Computed values

We ran r2SCAN+rVV10 on Ca-doped wurtzite Zn0.67Mg0.33O with Ca on 16.7% of cation sites (stress-free, one quasi-random Zn24Mg16Ca8O48 cell) and found that its mean Bader charge of Zn is 1.26 e, its mean Bader charge of Mg is 1.73 e, its mean Bader charge of Ca is 1.52 e and its mean Bader charge of O is -1.46 e. When layered hexagonal (held flat) ZnS with Cd on 25% of the cation sites (stress-free, one quasi-random Zn36Cd12S48 cell) is calculated with r2SCAN+rVV10, the mean Bader charge of Zn is 1.00 e, the mean Bader charge of Cd is 0.98 e and the mean Bader charge of S is -1.00 e.